{"formula": "Sc6YGa3N10", "sg": "Amm2", "xc": "vdW-DF-C09", "remark": "doubtful: it includes the strain energy of another functional's geometry", "ΔE_mix vs. I4/mmm Sc3Ga2N5 and I4/mmm Sc3Y2N5 [meV per atom]": 42.25}